According to GGA-PBEsol, palladium-site cobalt (Co_{Pd}) in WPdNi6 in No. 123 (1 in 4) has an average DOS within approximately ±0.4 eV of the Fermi level of 1.047 states/eV per atom, an electron spin polarization in an energy window around EF of -16.93 %, a net spin magnetic moment per cell of 3.688 μB and a largest local magnetic moment (spin contribution) of 1.890 μB.
According to r²SCAN, a neutral Cr-on-Pd antisite (site 3 of 4) in ScCr2Pd9 in P4/mmm (48-atom cell) (remark: not the ground state) has an average DOS within approximately ±0.4 eV of the Fermi level of 0.943 states/eV per atom, an electron spin polarization in an energy window around EF of 41.84 %, a net spin magnetic moment per cell of 29.31 μB and a largest local magnetic moment (spin contribution) of 3.480 μB.
According to r²SCAN, Mo substituting for Pd (9-fold site) in Pd3Pb2Te2 in Pmmn (1 in 12) has an average DOS within approximately ±0.4 eV of the Fermi level of 0.415 states/eV per atom.
According to GGA-PBEsol, Au substituting for Zn (5-fold site) in Ba2MgZn3Ga4 in C222 (1 in 9) has an average DOS within approximately ±0.4 eV of the Fermi level of 0.531 states/eV per atom.
According to HSE12, LaB2C6 in No. 191 has an average DOS within approximately ±0.4 eV of the Fermi level of 0.147 states/eV per atom.
According to OFR2, silicon-site antimony (Sb_{Si}) (site 4 of 4) in Hf2PdNiSi4 in No. 6 (1 in 16) has an average DOS within approximately ±0.4 eV of the Fermi level of 0.477 states/eV per atom.
According to GGA-PBEsol, molybdenum-site tungsten (W_{Mo}) (14-fold site) in Nb4Mo3Rh in No. 47 (1 in 12) has an average DOS within approximately ±0.4 eV of the Fermi level of 0.678 states/eV per atom.
According to vdW-DF2, a neutral scandium monovacancy (V_{Sc}) (15-fold site) in Sc3PdO in No. 63 (30-atom cell) has an average DOS within approximately ±0.4 eV of the Fermi level of 0.844 states/eV per atom.
According to r²SCAN, Ge substituting for Bi (site 2 of 2) in LiIrBi2O6 in R3 (1 in 6) has an average DOS within approximately ±0.4 eV of the Fermi level of 0.390 states/eV per atom.
At the rev-vdW-DF2 level, a neutral gallium monovacancy (V_{Ga}) in Ni2GaGeO6 in No. 146 (40-atom cell) shows an average DOS within approximately ±0.4 eV of the Fermi level of 0.293 states/eV per atom, an electron spin polarization in an energy window around EF of 7.35 %, a net spin magnetic moment per cell of 8.901 μB and a largest local magnetic moment (spin contribution) of 1.260 μB.
At the r²SCAN level, Cr substituting for Ge in Mn2CoGe in F-43m (1 in 8) (remark: doubtful) shows an average DOS within approximately ±0.4 eV of the Fermi level of 0.405 states/eV per atom, an electron spin polarization in an energy window around EF of -4.96 %, a net spin magnetic moment per cell of 64 μB and a largest local magnetic moment (spin contribution) of 3.724 μB.
According to GGA-PBEsol, barium-site potassium (K_{Ba}) in Ba3SrAs in No. 166 (1 in 21) has an average DOS within approximately ±0.4 eV of the Fermi level of 1.183 states/eV per atom.
According to GGA-PBEsol, Pt substituting for Pd in YPdGe2 in C2/m (1 in 8) (remark: doubtful: the cells may differ in a second way, such as a distortion that only some of them made, so their differences needn't come from the stated change) has an average DOS within approximately ±0.4 eV of the Fermi level of 0.324 states/eV per atom.
According to r²SCAN, platinum-site copper (Cu_{Pt}) (4-fold site) in Sr2MnPt3Si4 in No. 21 (1 in 9) has an average DOS within approximately ±0.4 eV of the Fermi level of 0.414 states/eV per atom, an electron spin polarization in an energy window around EF of 1.41 %, a net spin magnetic moment per cell of 10.46 μB and a largest local magnetic moment (spin contribution) of 3.701 μB.
At the LDA level, a neutral boron interstitial defect (B_{i}) in Ba2PtInO6 in No. 225 (30-atom cell) shows an average DOS within approximately ±0.4 eV of the Fermi level of 0.154 states/eV per atom.
According to r²SCAN+SOC, Sc4CS3 in No. 139 has an average DOS within approximately ±0.4 eV of the Fermi level of 0.347 states/eV per atom.